Calculated properties

| crystal | space group | theory | computed band gap [eV] |
|---|---|---|---|
| C32H16GeI2N8 | P-1, #2 | DFT-HSE06 | 1.4 |